Calculated properties

* Al2Ge2O7 (001) (space group C2/c), 13.7 Å film: LDA calculated VBM–CBM gap 3.4 eV